Calculated properties

- YCo2Zn10 [C2/m], neutral Zn vacancy (V_Zn) (14-fold site), 26-atom cell, from the pure elements: r2SCAN meta-GGA formation enthalpy 1.3 eV
- AgInSn [P2/m], neutral In-on-Sn antisite, 24-atom cell: r2SCAN meta-GGA D(E) averaged from about 0.4 eV below to about 0.4 eV above EF 0.346 states/eV per atom